Calculated properties

We ran PBEsol on Ru incorporated on the Ga sublattice in chalcopyrite GaAgSe2 (substitution level 1/10) (remark: doubtful: the moment doesn't fit the electron count, so bands are partly filled on this k-mesh) and found that its calculated energy gap between occupied and unoccupied states is 0.000 eV.
When a (110)-oriented ZnAg2La3 surface (No. 123) (t_film = 5.3 Å) is calculated with WC, the electron work function is 1.95 eV.
We ran r²SCAN+rVV10 on Hf2SnS6 (P-31m) and found that its conduction-band effective mass is 0.55 m0.
When a neutral Se-on-Te antisite in In2Ga2Se3Te (Cm) (48-atom cell, from the pure elements) is calculated with optPBE-vdW (remark: doubtful: it includes the strain energy of another functional's geometry), the energy of formation is -0.57 eV.
When a (110)-oriented B2PAs surface (No. 122) (t_film = 11.5 Å) is calculated with HISS, the calculated lowest direct bandgap is 2.167 eV.
When a (010)-oriented double perovskite TaYSr2O6 surface (t_film = 11.7 Å) is calculated with r²SCAN+D3(BJ)-ATM, the surface energy γ is 1.43 J/m2.
We ran PBEsol on a (010)-oriented Sn2Pb3S2Te3 surface (No. 8) (t_film = 6.5 Å) and found that its electron affinity (EA) is 4.04 eV.
When Zn incorporated on the Ge sublattice in Co6SiGe2 (No. 189) (substitution level 1/6) is calculated with HSE06 (remark: doubtful: it includes the strain energy of another functional's geometry), the substitution energy is -1.18 eV.
We ran HSE03 on the (100) surface of Pb4SnTe5 (Immm) (9.1 Å film) and found that its calculated E_gap is 1.09 eV. In the lab, Pb0.8Sn0.2Te (alloy, Fm-3m) shows a band gap of 0.21 eV (300 K, p-type, near-surface region, from extrapolation of capacitance curve, electrolyte capacitance-voltage).
When a (10-10)-oriented NiPtCo2Fe2 surface (No. 164) (t_film = 10.5 Å) is calculated with PBEsol, the surface energy γ is 2.49 J/m2.
We ran PBEsol on a (11-20)-oriented BiBaLi surface (No. 194) (t_film = 5.0 Å) and found that its electron affinity (EA) is 2.27 eV.
When a (110)-oriented AlAgYCa surface (No. 216) (t_film = 12.8 Å) is calculated with HSE06, the calculated E_gap is 0.00 eV.
We ran HSE06 on a (100)-oriented ZnRaPF surface (No. 129) (t_film = 8.3 Å) and found that its electron affinity (EA) is 2.12 eV.
We ran r²SCAN+SOC on a (100)-oriented MgBaAsF surface (No. 129) (t_film = 10.9 Å) and found that its VBM depth below vacuum is 3.88 eV.
We ran PBEsol on Sb incorporated on the Cr sublattice in Mn4CrW (No. 216) (substitution level 1/4) and found that its DOS within ~0.4 eV of E_F is 1.341 states/eV per atom.
When Cu incorporated on the Fe sublattice (14-fold site) in Al3Fe4V (No. 123) (substitution level 1/16) is calculated with PBEsol, the unit cell dimension a is 2.842 Å, the c-axis length is 11.37 Å, the average bond length at the dopant site (14 nearest neighbors) is 2.643 Å and the relative change in mean atomic volume is 0.591 %.